Simulation summary

Compound, Space group, Functional, Wavelength of the reflectance dip [nm], dip reflectance [%]
MgFeGa, P4/nmm, r2SCAN meta-GGA, 470, 47
CaYGa4, I-4m2, r2SCAN meta-GGA, 460, 41
Zn3Ga2Al3, Immm, r2SCAN meta-GGA, 720, 81
Ba5La3S8, R-3m, r2SCAN+rVV10, 560, 5
BaRuRhGe2, I-4m2, r2SCAN meta-GGA, 460, 40
MgRu2Sb2, I4/mmm, r2SCAN meta-GGA, 450, 37
LiY6Al5, Cmmm, r2SCAN meta-GGA, 400, 54
AgMgSnSe4, Imma, r2SCAN+rVV10, 580, 17